Calculated properties

Q: What does r2SCAN meta-GGA give for a Zn atom (bonded to 4 O; 2.70 Å from the defect) at interstitial H (charge -1; as a hydroxyl; nearest metals Ga at 2.2 Å, Ga at 2.3 Å, Ga at 2.6 Å, Zn at 2.7 Å and Ga at 2.8 Å) in a-InGaZnO4 (cooling rate 270 K/ps) (remark: not checked against measurements; a learned potential made the glass; metals trap two of the electrons, and in HSE06 such forms are almost never as stable as charge +1; includes a lasting rearrangement of the glass; without the cell's charged background, about 0.2 eV higher per unit of positive charge; with the core hole its sign may differ)?
A: The initial-state Zn 1s binding-energy shift (relative to its element's mean in the defect-free film) is 0.36 eV and the initial-state Zn 1s binding-energy shift (relative to the same atom without the defect) is 0.30 eV.

Task: estimate the r2SCAN meta-GGA result for a Zn atom (bonded to 5 O; to 6 O without the defect; 3.30 Å from the defect) at an O vacancy (charge +2; the missing O was bonded to 1 In and 3 Zn; nearest metals Zn at 2.0 Å, Zn at 2.3 Å, In at 2.4 Å, Zn at 2.6 Å and Zn at 3.3 Å) in amorphous In-Ga-Zn oxide (In:Ga:Zn = 1:1:4) (remark: not checked against measurements; a learned potential made the glass; without the cell's charged background, about 0.2 eV higher per unit of positive charge; with the core hole its sign may differ).
Answer: initial-state Zn 1s binding-energy shift (relative to its element's mean in the defect-free film) -0.09 eV and initial-state Zn 1s binding-energy shift (relative to the same atom without the defect) -0.09 eV

Task: estimate the r2SCAN meta-GGA result for a Zn atom (bonded to 4 O; to 5 O without the defect; 2.94 Å from the defect) at interstitial H (charge -1; as a hydroxyl; nearest metals In at 2.4 Å, Zn at 2.5 Å, Zn at 2.6 Å, Zn at 2.8 Å and Zn at 2.9 Å) in amorphous indium-zinc oxide (1:3 In:Zn) (remark: not checked against measurements; a learned potential made the glass; it may ionize in a larger cell; metals trap two of the electrons, and in HSE06 such forms are almost never as stable as charge +1; includes a lasting rearrangement of the glass; without the cell's charged background, about 0.2 eV higher per unit of positive charge; with the core hole its sign may differ).
Answer: initial-state Zn 1s binding-energy shift (relative to its element's mean in the defect-free film) 0.27 eV and initial-state Zn 1s binding-energy shift (relative to the same atom without the defect) 0.34 eV

Task: estimate the r2SCAN meta-GGA result for a Zn atom (bonded to 3 O; 3.44 Å from the defect) at an O vacancy holding two H (charge 0; as two H on metals; the missing O was bonded to 1 In, 1 Ga and 2 Zn; nearest metals In at 1.9 Å, Zn at 2.4 Å, Zn at 2.4 Å, Ga at 2.7 Å and Zn at 3.4 Å) in a-In–Ga–Zn–O with cation ratio In:Ga:Zn = 1:1:2 (remark: not checked against measurements; a learned potential made the glass; includes a lasting rearrangement of the glass; with the core hole its sign may differ).
Answer: initial-state Zn 1s binding-energy shift (relative to its element's mean in the defect-free film) 0.57 eV and initial-state Zn 1s binding-energy shift (relative to the same atom without the defect) -0.29 eV

Q: What does r2SCAN meta-GGA give for a Zn atom (bonded to 4 O; 3.34 Å from the defect) at an O vacancy (charge +2; the missing O was bonded to 4 Zn; nearest metals Zn at 2.1 Å, Zn at 2.4 Å, Zn at 2.5 Å, Zn at 2.9 Å and Ga at 3.0 Å) in amorphous gallium-zinc oxide (1:2 Ga:Zn) (remark: not checked against measurements; a learned potential made the glass; includes a lasting rearrangement of the glass; without the cell's charged background, about 0.2 eV higher per unit of positive charge; with the core hole its sign may differ)?
A: The initial-state Zn 1s binding-energy shift (relative to its element's mean in the defect-free film) is -0.33 eV and the initial-state Zn 1s binding-energy shift (relative to the same atom without the defect) is -0.09 eV.

Q: What does r2SCAN meta-GGA give for a Zn atom (bonded to 4 O; 4.00 Å from the defect) at an O vacancy holding two H (charge 0; as two H on metals; the missing O was bonded to 2 In and 1 Ga; nearest metals Ga at 1.8 Å, In at 2.1 Å, Zn at 3.0 Å, In at 3.2 Å and Zn at 3.4 Å) in a-In–Ga–Zn–O with cation ratio In:Ga:Zn = 5:1:6 (remark: not checked against measurements; a learned potential made the glass; includes a lasting rearrangement of the glass; with the core hole its sign may differ)?
A: The initial-state Zn 1s binding-energy shift (relative to its element's mean in the defect-free film) is -0.07 eV and the initial-state Zn 1s binding-energy shift (relative to the same atom without the defect) is -0.19 eV.